DFT results

We ran vdW-DF-cx on Hf2CBi (space group P63/mmc) and found that its formation energy is -0.69 eV per atom. We ran HSE06@PBE on LiNaTa2O6 (space group Amm2) and found that its theoretical smallest direct gap is 4.756 eV. When RhSn2 (space group Cmce) (uniaxially strained by -2% along [100]) is calculated with DFT-r2SCAN (remark: doubtful: the average over energy may be far from the value at the Fermi level itself, and can even change the other way), the density of states within about 0.4 eV of the Fermi level is 0.362 states/eV per atom. When Zr4AlCN4 (space group Imm2) is calculated with MACE-MPA-0 (machine-learned potential), the lowest optical phonon at the zone centre (negative if imaginary) is -223.8 cm⁻¹. When barium metagermanate (BaGeO3) (space group R-3m) (same cell size and shape as BaSiO3) is calculated with TPSS, the theoretical band gap is 3.16 eV. We ran DFT-PBEsol on Sc2In3YN6 (space group P3m1) and found that its elastic constant C33 is 346.3 GPa, its elastic constant C44 is 89.72 GPa, its Poisson's ratio (Hill average) is 0.259, its longitudinal speed of sound in a polycrystal is 6.977 km/s, its transverse speed of sound in a polycrystal is 3.978 km/s and its elastic Debye temperature is 568.9 K. When Zr2CoAs2 (space group P63/mmc) is calculated with DFT-HSE06 (remark: doubtful), the spin polarisation near the Fermi level is -27.54 %. When V3WCN2 (space group Imm2) is calculated with PET-OMAD-S (machine-learned potential), the lowest optical phonon at the zone centre (negative if imaginary) is 78.22 cm⁻¹.